According to WC, the (110) surface of NbMo (space group Pm-3m) (13.6 Å film) (remark: doubtful: it includes the strain energy of another functional's geometry) has a surface energy γ of 2.9 J/m^2.

At the PBEsol level, the (110) face of CoIr2Ge4 (space group C2/m, #12) (9.8 Å thin film) shows a surface energy γ of 1.6 J/m^2.